Calculated properties

We ran PET-OMat-S (machine-learned potential) on Ir2RhNi (space group I-4m2) (remark: without LO-TO splitting) and found that its highest phonon wavenumber at q = 0 (without LO–TO splitting) is 223 1/cm.
When ordered Na0.5K0.5TlBr2 (space group Cmmm) is calculated with DFT-PBEsol, the heat of formation is -1.31 eV atom⁻¹.
We ran GW (G₀W₀@r2SCAN) on ordered Zn0.5Cd0.5AlAsO (space group P21) and found that its calculated energy band gap is 1.37 eV.
We ran DFT-HSE06 on Ca2HfTaN4 (space group P2/m) and found that its density of states within about 0.2 eV of the Fermi energy is 0.163 states/eV per atom.
When MoSi2-type Ti2Pd (biaxially strained by -4.5% in the (100) plane) is calculated with DFT (LDA), the density of states within about 0.2 eV of the Fermi energy is 0.812 states/eV per atom, the mean Fermi velocity ⟨vF⟩ is 3.464 10⁵ m/s, the energy relative to the unstrained structure is 39.91 meV/atom and the average of the two in-plane principal stresses (tension taken as positive) is -7.165 GPa.
We ran DFT-r2SCAN on ordered Mg0.25Cd0.25Zn0.5 (space group I4/mmm) (cell parameters taken from MgAuZn2) and found that its lowest optical phonon frequency at Γ (imaginary shown as negative) is 132.4 1/cm.
When Co2PtPdSi2 (space group P4mm) is calculated with DFT-r2SCAN, the average volume per atom is 12.5 A^3/atom.
When SrZnSeO5 (space group C2/c) is calculated with DFT-PBEsol, the lowest optical phonon frequency at Γ (imaginary shown as negative) is 15.24 1/cm.